First-principles data

TiCu2Al in P63/mmc, +1.5% biaxial strain in the (0001) plane by r2SCAN-L => calculated band gap 0.00 eV
Ag2Cu2Ir3 in I4mm by r2SCAN => unit-cell parameter a 2.726 Å, c-axis lattice parameter 27.12 Å, mass density 15.15 g/cm³, mean distance to the closest neighbouring atom 2.652 Å
PbGe2Si5 in Pmm2, at 4 GPa by r2SCAN+rVV10 (remark: doubtful) => optical constant k at λ = 589 nm 0.578
PbCoC2O6 in R-3m by optB88-vdW (remark: doubtful: it includes the strain energy of another functional's geometry) => E_f -1.34 eV atom⁻¹
Bi-IV in Cmce by PBEsol+D3(BJ) => density of electronic states g(E) within roughly 0.2 eV on either side of the Fermi level 0.547 states/eV per atom
Au4Ca3Nb in P4/mmm by PBEsol => C33 112.1 GPa, C44 32.53 GPa, Hill-averaged Poisson ratio 0.379
ordered Sn0.125Ge0.125Si0.75 in I-4, under biaxial strain of +2.4% in the (100) plane, other dimensions fixed by r2SCAN-L => effective mass of electrons 0.29 m_e
C5FeSe5 in C2/c by HSE06 => calculated E_g^dir 2.419 eV, hole eff. mass (directional harmonic avg.) 1.072 m_e
GeSi10Sn in P3m1 by GFN1-xTB (tight binding) (remark: doubtful: the gap is so narrow that the bands may be crossed or inverted) => calculated band gap 0.12 eV
As3InTi4 in P6_3/mmc by HSE12 => density of electronic states g(E) within roughly 0.4 eV on either side of the Fermi level 0.401 states/eV per atom
Ba2BiO6Ta in R-3, -2.4% strain applied along the [11-20] axis by PBEsol (remark: doubtful: the cells may differ in a second way, such as a distortion that only some of them made, so their differences needn't come from the stated change) => c-axis lattice parameter 14.79 Å, mass density 8.161 g/cm³, mean distance to the closest neighbouring atom 2.161 Å, shortest Ta nearest-neighbour distance 1.992 Å, longest Ta bond length in the first coordination shell 1.999 Å, average Poisson strain 1.007 %
C8H8BrNSe2 in P2_1, at 2 gigapascals by LDA => effective mass of electrons 1.74 m_e
Ga4Pd3PtSr2 in P-4m2 by SCAN => calculated band gap 0.00 eV
Ga2S3 in Cm, -0.8% uniaxial strain along [001] by PBEsol => calculated E_g^dir 1.305 eV; vs experiment: unstrained Ga2S3 (Cc): band gap = 2.8 eV
HgS2Se3Zn4 in R3m, -1.6% (10-10) biaxial strain by PBEsol => average volume per atom 21.9 Å^3/atom
MnNbZn4 in F-43m by SCAN => density of electronic states g(E) within roughly 0.2 eV on either side of the Fermi level 0.395 states/eV per atom, DOS spin polarization near E_F 30.04 %, largest on-site spin moment 3.581 μ_B